TiNi7 (space group No. 187) by r2SCAN+rVV10 (remark: doubtful: it includes the strain energy of another functional's geometry) -> formation enthalpy -0.15 eV per atom